monoclinic CoNi$_3$Ge$_4$ in P2$_1$/m, (102) surface, spin-restricted by RPBE => surface energy γ 1.25 J/m²
orthorhombic Zr$_2$Ga$_3$ in Fdd2, (331) surface by PBEsol => surface energy γ 1.84 J/m²
monoclinic Ag$_5$Hg$_4$P$_8$Cl$_5$ in C2/m, (111) surface by r²SCAN (remark: may be polar) => surface energy γ 0.55 J/m²
tetragonal Fe$_4$Ir in I4/m, (101) surface by r²SCAN => surface energy γ 2.64 J/m²
Cd3ZnS4 in P-43m, (110) surface by r²SCAN => surface energy γ 0.48 J/m²
orthorhombic CsZnTl$_4$ in Immm, (011) surface by RPBE => surface energy γ 0.06 J/m²
monoclinic HfNb$_6$Mo$_2$ in C2/m, (10$\bar{1}$) surface by r²SCAN => surface energy γ 2.38 J/m²
rhombohedral Sr$_2$CuO$_2$Br in R$\bar{3}$m, (0001) surface by r2SCAN+rVV10 => surface energy γ 0.65 J/m²
Cu4FeSe4 in I-42m, (103) surface by r²SCAN => surface energy γ 0.45 J/m²
LiNi3AlO5 in C2/m, (10-1) surface by r2SCAN+U => surface energy γ 1.17 J/m²
ZnIn2SnO6 in Ibca, (111) surface by r²SCAN => surface energy γ 1.01 J/m²
ScAg4 in I4/m, (110) surface by r²SCAN => surface energy γ 1.34 J/m²
BaSr3O4 in Pm-3m, (100) surface by r²SCAN => surface energy γ 0.49 J/m²
triclinic Hf$_{15}$NbO$_{32}$ in P1, (1$\bar{2}$0) surface by r²SCAN => surface energy γ 1.37 J/m²
MnGa7(BF4)8 in P1, (010) surface by r²SCAN (remark: perhaps lowered by a distortion) => surface energy γ 0.13 J/m²
cubic ZrB$_{12}$ in Fm$\bar{3}$m, (100) surface by r2SCAN+rVV10 => surface energy γ 2.89 J/m²